At the vdW-DF-cx level, a 2D slab of InTaS2Se2 [Pm] (3 layers) (remark: doubtful: the smearing may have much effect on the result) shows an electron affinity of 5.7 eV.
According to r²SCAN+D4, a 2D slab of indium gallium sulfide In3GaS4 (remark: doubtful) has an electron affinity of 4.3 eV.
At the revTPSS level, a 2D slab of WSSe (remark: doubtful) shows an electron affinity of 4.0 eV.
According to r2SCAN meta-GGA, the (010) face of aluminum indium gallium antimonide Al2InGa3Sb6 [Cm] (13.1 Å film) has an electron affinity of 4.0 eV.
At the r2SCAN meta-GGA level, the (11-20) face of magnesium phosphide Mg3P2 [P-3m1] (12.4 Å film) shows an electron affinity of 3.0 eV.
According to HSE06@PBE, the (11-20) face of gallium aluminum nitride GaAlN2 [P3m1] (7.9 Å film) has an electron affinity of 3.3 eV.
At the HSE06@PBE level, the (100) face of magnesium tantalum niobium oxide MgTaNbO6 [P-421m] (9.5 Å film) shows an electron affinity of 4.3 eV.
According to PBE+D3(BJ), a 2D slab of In5GaSe5S [Cm] (2 layers) (remark: doubtful) has an electron affinity of 4.4 eV.
According to DFT (PBEsol), the (001) face of Ca3NAs [Pnma] (6.6 Å film) has an electron affinity of 1.6 eV.
At the HSE06 hybrid DFT level, a (11-20) film of ZnSe (about 8 Å thick, with Te for the outermost Se) shows an electron affinity of 3.1 eV.
According to DFT (PBEsol), the (010) surface of CdHg2Te3 [Imm2] (13.8 Å film) has an electron affinity of 4.5 eV.
According to DFT-LDA, the (11-20) face of CuPt-ordered Ga2PAs [R3m] (5.9 Å film) has an electron affinity of 5.2 eV.
According to DFT-LDA, a sheet of InGaSe2 [P63mc] (2 layers) (remark: doubtful) has an electron affinity of 4.8 eV.
At the DFT (PBEsol) level, the (100) surface of InAgTe2 [P-421m] (3.7 Å film) shows an electron affinity of 4.4 eV.
At the r2SCAN meta-GGA level, the (001) face of hafnium zirconium oxide HfZrO4 [P-421m] (12.9 Å film) shows an electron affinity of 1.8 eV.
According to PW91, the (11-20) surface of AlInCO [P3m1] (8.7 Å film) has an electron affinity of 4.7 eV.
At the PBE+D4 level, the (010) face of In3Al2NAs4 [R3m] (4.0 Å film) shows an electron affinity of 3.7 eV.
At the HSEsol level, a 2D slab of bismuth telluride Bi2Te3 [R-3m] (1 layer) shows an electron affinity of 4.3 eV. Measurements on Bi2Te3 (R-3m) find an electron affinity of 5.2 eV.
According to DFT (PBEsol), the (0001) face of hexagonal La2O3 (12.1 Å film) has an electron affinity of 1.5 eV. In experiments on La2O3 (P-3m1), the electron affinity is 1.9 eV.
According to RPBE+D3, the (11-20) face of strontium germanide SrGe2 [P-3m1] (4.1 Å film) has an electron affinity of 3.4 eV.
At the DFT (PBEsol) level, the (11-20) surface of ScGaN2 [P3m1] (8.4 Å film) shows an electron affinity of 2.5 eV.
At the HSE06 hybrid DFT level, a 2D slab of BN shows an electron affinity of 1.0 eV.
At the rev-vdW-DF2 level, a 2D slab of beta-ZrNCl (1 layer) shows an electron affinity of 4.9 eV.
At the DFT-LDA level, the (100) surface of KAlF4 [I-4m2] (18.3 Å film) shows an electron affinity of 3.4 eV.